With ωB97X-D3(BJ), we obtain for the transition state of the gas-phase protolysis IrF6 + CH3CH2OH → Ir(CH3CH2O)F5 + HF (quartet path) a Ir-F distance (breaking bond) of 2.48 Å, a Ir-F Mayer bond order (breaking bond) of 0.19, a H-O distance (breaking bond) of 1.76 Å, a H-O Mayer bond order (breaking bond) of 0.05, a Ir-O distance (forming bond) of 2.64 Å and a Ir-O Mayer bond order (forming bond) of 0.13. Calculations on the initial complex formed between IrF₆ and PH₃ in the gas phase before protolytic cleavage to Ir(PH₂)F₅ and HF (quartet PES) with ωB97X-D3(BJ) yield a Ir-F distance (bond that the reaction breaks) of 1.96 Å, a Ir-F Mayer bond order (bond that the reaction breaks) of 0.56, a H-P distance (bond that the reaction breaks) of 1.39 Å, a H-P Mayer bond order (bond that the reaction breaks) of 0.95, a Ir-P distance (bond that the reaction forms) of 3.25 Å and a Ir-P Mayer bond order (bond that the reaction forms) of 0.02.